Simulation summary

a film of tetragonal AgInS2(110) on tetragonal AgGaSe2(110), lattice match 2 was studied in r2SCAN+rVV10 with HSE06 band edges (remark: not checked against measurements), where its barrier height for holes going from AgInS2 to AgGaSe2 equals -0.34 eV and its barrier height for electrons going from AgGaSe2 to AgInS2 equals -0.27 eV.
a film of rhombohedral BaSiF6(10-10) on ferroelectric orthorhombic ZrO2(100) was studied in r2SCAN+rVV10 with HSE06 band edges, where its barrier height for holes going from BaSiF6 to ZrO2 equals -2.44 eV and its barrier height for electrons going from ZrO2 to BaSiF6 equals 2.37 eV.
Within r2SCAN+rVV10 with HSE06 band edges, a film of monoclinic ZnAs2(010) on rhombohedral RbDyS2(10-14) (remark: 4f levels left out) is found to have a barrier height for holes going from ZnAs2 to RbDyS2 of 0.00 eV and a barrier height for electrons going from RbDyS2 to ZnAs2 of -2.26 eV.
Within r2SCAN+rVV10 with HSE06 band edges, a film of monoclinic HfSe3(001) on c-BN(100) is found to have a barrier height for holes going from HfSe3 to BN of 0.97 eV and a barrier height for electrons going from BN to HfSe3 of -4.00 eV.